- GaN (P63mc) with Si on 6.25% of the N sites (2.7×10²¹ cm⁻³), periodic array of neutral dopants, at the undoped r2SCAN lattice, no spin-orbit coupling: HSE06 on r2SCAN geometries (remark: not checked against measurements; the valence band edge is ill-defined) calculated mean energy of the lowest minority-spin impurity band in the gap (above the valence band edge) 0.55 eV, calculated bottom of the lowest minority-spin impurity band in the gap (above the valence band edge) 0.28 eV, calculated top of the lowest minority-spin impurity band in the gap (above the valence band edge) 0.76 eV, electron filling of the lowest-energy minority-spin impurity band in the bandgap 100 %, share on Si of the lowest minority-spin impurity band in the gap 23 %, fraction of the lowest minority-spin in-gap impurity band localized on the neighbors of Si 37 %
- heavily cadmium-doped GaN (P63mc, 2.78% of the gallium replaced, 1.2×10²¹ dopant atoms/cm³), periodic array of neutral dopants, at the undoped r2SCAN lattice, no spin-orbit coupling: HSE06 on r2SCAN geometries (remark: not checked against measurements; its carriers are neither clearly free nor bound; the valence band edge is ill-defined) calculated mean energy of the lowest minority-spin impurity band in the gap (above the valence band edge) 0.060 eV, calculated bottom of the lowest minority-spin impurity band in the gap (above the valence band edge) -0.11 eV, calculated top of the lowest minority-spin impurity band in the gap (above the valence band edge) 0.57 eV, electron filling of the lowest-energy minority-spin impurity band in the bandgap 75 %, share on Cd of the lowest minority-spin impurity band in the gap 10 %, fraction of the lowest minority-spin in-gap impurity band localized on the neighbors of Cd 38 %
- 1.3×10²¹ cm⁻³ N-doped SiC (polytype 4H, P63mc, Si-site dopant fraction 2.78%), periodic array of neutral dopants, site beside 4 C (quasi-cubic), at the undoped r2SCAN lattice, site symmetry m, no spin-orbit coupling: TASK on r2SCAN geometries (remark: not checked against measurements; another form is close in energy, and other methods may prefer it; the valence band edge is ill-defined) calculated mean energy of the lowest minority-spin impurity band in the gap (above the valence band edge) 0.27 eV, calculated bottom of the lowest minority-spin impurity band in the gap (above the valence band edge) -0.18 eV, calculated top of the lowest minority-spin impurity band in the gap (above the valence band edge) 0.65 eV, electron filling of the lowest-energy minority-spin impurity band in the bandgap 100 %, share on N of the lowest minority-spin impurity band in the gap 17 %, fraction of the lowest minority-spin in-gap impurity band localized on the neighbors of N 28 %
- GaN:Ge (P6₃mc) with [Ge] = 6.1×10²⁰ cm⁻³ (1.39% of N sites), periodic array of neutral dopants, at the undoped r2SCAN lattice, no spin-orbit coupling: TASK on r2SCAN geometries (remark: not checked against measurements) calculated mean energy of the lowest minority-spin impurity band in the gap (above the valence band edge) 0.93 eV, calculated bottom of the lowest minority-spin impurity band in the gap (above the valence band edge) 0.89 eV, calculated top of the lowest minority-spin impurity band in the gap (above the valence band edge) 0.95 eV, electron filling of the lowest-energy minority-spin impurity band in the bandgap 100 %, share on Ge of the lowest minority-spin impurity band in the gap 30 %, fraction of the lowest minority-spin in-gap impurity band localized on the neighbors of Ge 24 %
- 1.0×10²¹ cm⁻³ In-doped SiC (polytype 4H, P63mc, C-site dopant fraction 2.08%), periodic array of neutral dopants, site beside 4 Si (hexagonal), at the undoped r2SCAN lattice, site symmetry 3m, no spin-orbit coupling: TASK on r2SCAN geometries (remark: not checked against measurements; another form is close in energy, and other methods may prefer it) calculated mean energy of the lowest minority-spin impurity band in the gap (above the valence band edge) 1.41 eV, calculated bottom of the lowest minority-spin impurity band in the gap (above the valence band edge) 1.36 eV, calculated top of the lowest minority-spin impurity band in the gap (above the valence band edge) 1.44 eV, electron filling of the lowest-energy minority-spin impurity band in the bandgap 100 %, share on In of the lowest minority-spin impurity band in the gap 31 %, fraction of the lowest minority-spin in-gap impurity band localized on the neighbors of In 26 %